compound; case; theory; remark; result
reactant complex of the gas-phase ligand exchange Cu(iPr-amd) + BH3 → CuH + BH2N(C(CH3)(NCH(CH3)2))(CH(CH3)2); "singlet; iPr-amd: N,N'-diisopropylacetamidinate"; r²SCAN-D4//ωB97X-D3(BJ); not checked against measurements; enthalpy at 298 K relative to the separated reactants -169.4 kJ/mol
cubic boron arsenide; Li_{i}; DD-RSH-CAM; "a lower state may be missing; this method missed its lab check"; "highest stable charge 1 e; lowest stable charge 0.00 e"
Si–N bond cleavage in Si(NH2)3-N(CH3)SiH3 (a cluster model of SiCN) by HF2⁻ in aqueous solution; 1 M etchant, 3 more waters treated explicitly, associative channel; ωB97M-V/C-PCM//B3LYP-D4; "this method missed its lab check; probably overstates the barrier, as another protonated group would leave first; ωB97M-V's Si-N barriers are far below those from measured etch rates"; "Gibbs energy barrier at 25 °C (largest rise from the reactants or any minimum reached first) 65.9 kJ/mol; log10 of the Eyring rate per bond in s⁻¹ (25 °C, 1 mol/L of etchant) 1.2"
Si–O bond cleavage in Si(OSiH3)(OH)2-OH (a cluster model of SiO2) by H3PO4 in aqueous solution; 1 M etchant, 3 more waters treated explicitly, associative channel; ωB97M-V/C-PCM//B3LYP-D4; this method missed its lab check; "Gibbs energy of the reactant complex relative to the separated reactants (25 °C) 9.9 kJ/mol; Gibbs energy of the first transition state relative to the separated reactants (Si-O forms and H transfer, 25 °C) 49.6 kJ/mol; Gibbs energy of the intermediate relative to the separated reactants (adduct, 25 °C) 48.3 kJ/mol; Gibbs energy of the second transition state relative to the separated reactants (Si-O breaks, 25 °C) 49.5 kJ/mol; Gibbs energy of the product complex relative to the separated reactants (25 °C) 4.9 kJ/mol"
AlMe3 adsorbed on bare α-Al2O3(0001); coverage 0.73 per nm², intact; r²SCAN+rVV10; at best metastable, as a reacted form is lower in r2SCAN+rVV10; "net Bader charge on the adsorbate 0.11 e; vacuum level shift on adsorption -0.41 eV"
amorphous indium gallium zinc oxide with an atomic ratio of In:Ga:Zn = 1:3:2; Zn atom (bonded to 4 O at 1.95 to 1.99 Å), defect-free, melt-quenched sample 2; r2SCAN meta-GGA; "such values missed their lab check; a learned potential made the glass; the sign means little, as η is near 1"; "quadrupole coupling C_Q of ⁶⁷Zn 10.1 MHz; field-gradient asymmetry η 1"
gaseous HfCp(NMe2)3; name: (cyclopentadienyl)tris(dimethylamido)hafnium; ωB97M-V//ωB97X-D3(BJ); -; change in the cation's energy on relaxing from the neutral's geometry -0.45 eV
gaseous GeHEt3; name: triethylgermane; ωB97M-V//ωB97X-D3(BJ); not checked against measurements; "vertical ionization energy 9.55 eV; adiabatic ionization energy 8.60 eV"